Within DFT-PBE, the (010) facet of Ga2AlAs3 (gallium aluminum arsenide) in No. 44 (12.2 Å slab) is found to have an electron affinity of 4.11 eV. A neutral missing Se atom (site 2 of 3) in a sheet of As2Se3 (arsenic(III) selenide) (simulation box of 30 atoms) was studied in DFT (LDA), where its electron affinity equals 4.77 eV.